DFT (r2SCAN) gives triclinic BeZn2P2 (P1) a smallest cell that fits Si(001) within 2% of 59 Å² and a strain at the best simple match to Si(001) of 1.1 %.